[PBEsol ΔSCF on r²SCAN+rVV10 geometries] bare GaAs(110) surface, surface As atom (bonded to 3 Ga, and to Ga of the adsorbate; 0.2 Å below the adsorbate-free surface's top heavy atom) beside intact adsorbed GaEt3, surface concentration Γ = 0.74 nm⁻² (remark: its lab check passed, but had no case like this; at best metastable, as a reacted form is lower): As 3d5/2 BE shift from the substrate signal = 0.02 eV
[PBEsol ΔSCF on r²SCAN+rVV10 geometries] adsorbate-free cubic-phase TaN(100) with structural distortion, As atom (bonded to 3 H, and to Ta of the surface) of intact adsorbed AsH3, surface concentration Γ = 0.65 nm⁻² (remark: not checked against measurements; the thin slab distorts; the surface is metastable, as it has a lower form; the slab is probably too thin, so it may be 0.4 eV off; at best metastable, as a reacted form is lower): work-function-corrected As 3d5/2 binding energy shift vs. As with 3 bonded H neighbours in AsH3 vapour (Φ of the adsorbate-free surface added) = -1.89 eV
[r²SCAN ΔSCF on r²SCAN+rVV10 geometries] bare β-Si3N4(0001), As atom (bonded to 3 H, and to Si of the surface) of intact adsorbed AsH3, coverage 0.67 per nm² (remark: not checked against measurements; the surface is metastable, as it has a lower form; at best metastable, as a reacted form is lower): ΔBE(As 3d5/2) vs. gas-phase AsH3 (reference As bonded to 3 H) = 0.32 eV, initial-state term of ΔEB(As 3d5/2) relative to As attached to 3 H in AsH3 gas = 2.24 eV, core-hole screening part of the As 3d5/2 CLS relative to As coordinated to 3 H in an isolated AsH3 molecule = -1.92 eV